Calculated properties

Calculations on a Si atom (bonded to 4 Si at 2.34 to 2.35 Å; 2.7 Å from the defect's centre; 7.1 Å into the Si from the Si/SiO2 interface at the channel's lower face) at interstitial H (charge -1; 7.4 Å into the Si from the Si/SiO2 interface at the channel's lower face) in a stack of Hf0.5Zr0.5O2/SiO2/(001) Si heterostructure with HSE06 (remark: one small model of the interface) yield a net charge on Si from ground-state IAO population analysis of 0.00 e.